First-principles data

Compound	Case	Theory	Remark	Passivation reaction energy (negative if exothermic) exchanging atoms with rhombohedral Sb and Si (Fermi level at mid-gap of Si) [eV]
Si dangling bond (backed by two O and one Si) with Sb in place of the Si near the interface of SiO2 on Si(001) (model 2)	at a depth of 0.9 Å in amorphous SiO2 from interface 1	HSE06	one site in one model; the defect moves or rebonds away from this site; not checked against measurements	2.21